Simulation summary

## Ca2Br3F (Pn-3m)
PET-MAD-S 1.6 (machine-learned potential) results
highest Γ-point phonon frequency of the simulation cell: 259.4 cm⁻¹